atomic nitrogen on the ruthenium (0001) surface with all fcc hollow sites occupied by hydrogen, adsorbate density 0.99 nm^-2 by r²SCAN+rVV10 (remark: at best metastable, as a reacted form is lower in r2SCAN+rVV10; a bond of the surface opens) => Q_Bader(adsorbate), net -0.79 e, ΔΦ 0.13 eV, adsorbate spin magnetic moment from Hirshfeld partitioning (absolute value) 0.00 μ_B